At the r2SCAN level, an O atom (bonded to 2 In and 1 Ga; to 3 In and 1 Ga without the defect; 3.06 Å from the defect) at interstitial H (charge +1; as a hydroxyl; nearest metals Ga at 2.4 Å, In at 2.6 Å, Zn at 2.7 Å, Zn at 2.7 Å and Ga at 2.9 Å) in amorphous InGaZnO4 generated with a cooling rate of 3 K/ps (remark: such values missed their lab check; a learned potential made the glass) shows a quadrupole coupling C_Q of ¹⁷O of 5.86 MHz and a field-gradient asymmetry η of 0.56.